DFT results

1. AlInNSb(11-20) surface (P3m1), d_slab = 7.8 Å: PBEsol mean NN distance 2.103 angstrom, height difference between the highest and lowest nuclei in the film 7.383 angstrom, minimum interatomic distance 1.800 angstrom
2. PbCdSSe(11-20) surface (R3m), d_slab = 8.1 Å: PBEsol mean NN distance 2.602 angstrom, height difference between the highest and lowest nuclei in the film 6.930 angstrom, minimum interatomic distance 2.520 angstrom
3. CsCl-type CoSi (Pm-3m), (110) surface, 5.8 Å film: PBEsol mean NN distance 2.340 angstrom, height difference between the highest and lowest nuclei in the film 4.077 angstrom, minimum interatomic distance 2.291 angstrom
4. YRuBi (F-43m), (110) surface, 11.8 Å film: PBE mean NN distance 2.776 angstrom, height difference between the highest and lowest nuclei in the film 9.368 angstrom, minimum interatomic distance 2.716 angstrom
5. HfPbS3(010) surface (Pnma), d_slab = 3.8 Å: PBE mean NN distance 2.453 angstrom, height difference between the highest and lowest nuclei in the film 2.959 angstrom, minimum interatomic distance 2.366 angstrom
6. Sn2Au(001) surface (Pbca), d_slab = 5.9 Å: PBEsol mean NN distance 2.669 angstrom, height difference between the highest and lowest nuclei in the film 2.963 angstrom, minimum interatomic distance 2.661 angstrom
7. InAlCO(11-20) surface (P3m1), d_slab = 8.7 Å: PBEsol mean NN distance 1.914 angstrom, height difference between the highest and lowest nuclei in the film 7.710 angstrom, minimum interatomic distance 1.773 angstrom
8. CoPtO2 delafossite(11-20) surface, d_slab = 8.4 Å: PBEsol mean NN distance 1.889 angstrom, height difference between the highest and lowest nuclei in the film 6.999 angstrom, minimum interatomic distance 1.837 angstrom
9. ZrPt, (001) film, about 8 Å thick, with Ni for the outermost Pt: PBEsol mean NN distance 2.588 angstrom, thickness t measured between outermost atomic centres 6.027 angstrom, nearest-neighbour distance from a substitution site to the rest of the slab 2.557 angstrom
10. Pt2GeSi(100) surface (Pmn21), d_slab = 7.3 Å: PBEsol mean NN distance 2.408 angstrom, height difference between the highest and lowest nuclei in the film 5.811 angstrom, minimum interatomic distance 2.346 angstrom
11. tetragonal tungsten disilicide(110) surface, d_slab = 11.3 Å: LDA mean NN distance 2.520 angstrom, height difference between the highest and lowest nuclei in the film 9.096 angstrom, minimum interatomic distance 2.480 angstrom
12. L11 NiCu (R-3m), (10-10) surface, 3.6 Å film: PBEsol mean NN distance 2.380 angstrom, height difference between the highest and lowest nuclei in the film 2.468 angstrom, minimum interatomic distance 2.318 angstrom